The 99Ru Mössbauer spectrum of Y3BiRu4O14 [R-3m] was studied in r²SCAN, where its ⟨δ⟩ relative to Ru metal equals -0.27 mm/s.

Within r2SCAN+rVV10 shifted to the HSE06 gap, C₃H₁₆N₆O₂S₃ [C2/c] is found to have a direct absorption onset at α = 1 μm⁻¹ of 4.91 eV, a calculated absorption onset relative to the band gap of 0.06 eV, a direct absorption onset at α = 10 μm⁻¹ of 4.95 eV, a direct absorption coefficient at 589 nm of 0.00 per μm and a maximum theoretical PV efficiency for a 0.5-micrometer-thick absorber (direct absorption only) of 0.0 %.

Within r²SCAN, Zn2In3Ga4 [C2/m] is found to have an elastic stiffness C11 of 57.4 GPa, an elastic stiffness C12 of 51.5 GPa, an elastic stiffness C13 of 50.1 GPa, an elastic stiffness C22 of 68.8 GPa, an elastic stiffness C23 of 32.1 GPa and an elastic stiffness C33 of 76.9 GPa.

Within HSE, C₅H₆O₂S₃Se [P2₁/c] is found to have a calculated energy band gap of 2.55 eV.

Within r²SCAN, Mg₂SbN [P6₃/mmc] is found to have a volume of 16.7 Å³ per atom.

Zr₅CoZn₄ [P4/mmm] was studied in r²SCAN, where its Fermi-level DOS projected onto Zr 4d orbitals (per eV per Zr atom) equals 0.71, its Fermi-level DOS projected onto Co 3d orbitals (per eV per Co atom) equals 0.24 and its Fermi-level DOS projected onto Zn 3d orbitals (per eV per Zn atom) equals 0.008.

VMoNi₄ [C2/m] was studied in r²SCAN, where its average Bader charge of V equals 1.05 e, its average Bader charge of Mo equals 0.52 e and its average Bader charge of Ni equals -0.39 e.

CrAmS₃ [Pnma] was studied in HSE, where its calculated energy band gap equals 0.25 eV.

K2CaPu3O12 [P-1] was studied in r2SCAN+U, where its calculated energy band gap equals 1.58 eV.

Na₃Ce₂AgSe₆ [C2/m] was studied in r2SCAN+rVV10, where its n-type DOS effective mass equals 27 m0, its effective DOS N_c (T = 300 K) equals 3.5e+21 cm⁻³, its energy separation between the two lowest conduction bands equals 0.00 eV, its hole effective mass m_h* equals 3.6 m0, its hole density-of-states effective mass equals 6.5 m0 and its hole effective density of states (Nv) at 300 K equals 4.2e+20 cm⁻³.

Rh₃SiB [P2₁/m] was studied in r²SCAN, where its interband contribution to ε_2 at 0.5 eV equals 87, its interband contribution to ε_2 at 0.75 eV equals 58, its interband contribution to ε_2 at 1 eV equals 40, its interband contribution to ε_2 at 1.25 eV equals 29, its interband contribution to ε_2 at 1.5 eV equals 21 and its interband contribution to ε_2 at 2 eV equals 17.

Co3Al4 [R-3m] was studied in r²SCAN, where its small-sphere absorption in water over the 400–700 nm range equals 23 μm²/μm³ and its small-sphere absorption in water over the 700–1350 nm range equals 6.5 μm²/μm³.